First-principles data

rhombohedral Nb6LaKCl18 [R3, no. 146] by r²SCAN+rVV10 → La quadrupolar coupling magnitude 3.12 MHz, highest La NQR frequency 0.668 MHz
tetragonal Pd6HfMg [P4/mmm, no. 123] by r²SCAN → Hf quadrupolar coupling magnitude 119 MHz, highest Hf NQR frequency 25.5 MHz
tetragonal Cu3CoLa2As4 [P-4m2, no. 115] by r²SCAN → Co quadrupolar coupling magnitude 117 MHz, highest Co NQR frequency 25.1 MHz
monoclinic Pb2BaCs2Se4 [C2/m, no. 12] by r²SCAN+rVV10 → Ba quadrupolar coupling magnitude 30.5 MHz, highest Ba NQR frequency 15.3 MHz, electric field gradient (EFG) Vzz at lead nuclei -20.1 ×10²¹ V/m², η of the EFG at Pb 0.12
tetragonal MoTa2Ti [P4/mmm, no. 123] by r²SCAN → Ta quadrupolar coupling magnitude 59.8 MHz, highest Ta NQR frequency 12.8 MHz, electric field gradient (EFG) Vzz at molybdenum nuclei -0.93 ×10²¹ V/m², η of the EFG at Mo 0.00, Mo quadrupolar coupling magnitude 0.494 MHz, highest Mo NQR frequency 0.148 MHz
BiMgNi2O6 [R3] by r²SCAN+U → Mg quadrupolar coupling magnitude 3.63 MHz, highest Mg NQR frequency 1.09 MHz
trigonal CrGa2La3O9 [P-3m1, no. 164] by r²SCAN+U → Cr quadrupolar coupling magnitude 0.357 MHz, highest Cr NQR frequency 0.180 MHz
YRhZn [Cmcm] by r²SCAN → Zn quadrupolar coupling magnitude 23.6 MHz, highest Zn NQR frequency 6.95 MHz
BaSr2Eu2Cl10 [I4/mmm] by r²SCAN+rVV10 → Sr quadrupolar coupling magnitude 1.18 MHz, highest Sr NQR frequency 0.197 MHz, electric field gradient (EFG) Vzz at europium nuclei 0.88 ×10²¹ V/m², η of the EFG at Eu 0.00, Eu quadrupolar coupling magnitude 19.3 MHz, highest Eu NQR frequency 5.78 MHz
trigonal IrNaRbCl6 [P312, no. 149] by r²SCAN+rVV10 → Na quadrupolar coupling magnitude 1.24 MHz, highest Na NQR frequency 0.620 MHz, electric field gradient (EFG) Vzz at chlorine nuclei 21.6 ×10²¹ V/m², η of the EFG at Cl 0.20, Cl quadrupolar coupling magnitude 42.8 MHz, highest Cl NQR frequency 21.5 MHz
orthorhombic AlZn2PdRh2Zr3 [Amm2, no. 38] by r²SCAN → Al quadrupolar coupling magnitude 2.56 MHz, highest Al NQR frequency 0.737 MHz
orthorhombic Ti2SrO5 [Cmcm, no. 63] by r²SCAN → Ti quadrupolar coupling magnitude 10.5 MHz, highest Ti NQR frequency 2.02 MHz
orthorhombic Ni4NbB2 [Cmmm, no. 65] by r²SCAN → B quadrupolar coupling magnitude 0.284 MHz, highest B NQR frequency 0.142 MHz
PtAsBr [P42/mmc] by r²SCAN+rVV10 → Br quadrupolar coupling magnitude 227 MHz, highest Br NQR frequency 119 MHz
tetragonal Ga8CoGd2 [P4/mmm, no. 123] by r²SCAN → Co quadrupolar coupling magnitude 10.1 MHz, highest Co NQR frequency 2.14 MHz
C8H8ClNO [Cc] by r²SCAN+rVV10 → N quadrupolar coupling magnitude 3.15 MHz, highest N NQR frequency 2.78 MHz, electric field gradient (EFG) Vzz at chlorine nuclei 36.4 ×10²¹ V/m², η of the EFG at Cl 0.02, Cl quadrupolar coupling magnitude 71.9 MHz, highest Cl NQR frequency 36.0 MHz